Computed values

When Z-phase CrTaN (biaxially strained by +0.75% in the (001) plane) is calculated with rMGGAC, the density of states within about 0.2 eV of the Fermi energy is 0.360 states/eV per atom.

We ran r2SCANh on ordered AgIn₀.₅Al₀.₅O₂ (P3̄m1, no. 164) (in the unit cell of Ag₂InGaO₄) and found that its computed lowest direct bandgap is 2.746 eV.

When ZrOHI (R3̄m, no. 166) (under 2 GPa pressure) is calculated with r2SCAN+D3(BJ), the lowest optical phonon frequency at Γ (imaginary shown as negative) is 60.13 cm-1.

We ran HSE06 hybrid DFT on KBrCl₂ (R3̄m, no. 166) (in the unit cell of RbBrCl₂) (remark: without LO-TO splitting) and found that its highest-frequency Γ mode without LO–TO splitting is 278 cm-1.